triclinic CuFeCr2O7 in P1, no. 1
functional: r²SCAN+U
heat of formation: -1.6 eV/atom

ZnAlBS4 in I-4
functional: DFT (r2SCAN)
ΔE(VB1–VB2): 0.22 eV

Ca2MgPt2Ga3 in Cm
functional: DFT (r2SCAN)
PDOS(E_F) of calcium 3d orbitals per eV per atom of Ca: 0.33
PDOS(E_F) of platinum 5d orbitals per eV per atom of Pt: 0.20
PDOS(E_F) of gallium 4s orbitals per eV per atom of Ga: 0.055
PDOS(E_F) of gallium 4p orbitals per eV per atom of Ga: 0.50

rhombohedral Fr2RbEuCl6 in R-3m, no. 166
functional: r²SCAN+rVV10
electric field gradient (EFG) V_zz at francium nuclei: 3.62 ×10²¹ V/m²
(V_xx − V_yy)/V_zz at the Fr site: 0.00
electric field gradient (EFG) V_zz at rubidium nuclei: -3.55 ×10²¹ V/m²
(V_xx − V_yy)/V_zz at the Rb site: 0.00
abs(C_Q) for Rb: 11.5 MHz
highest NQR transition frequency for Rb: 5.73 MHz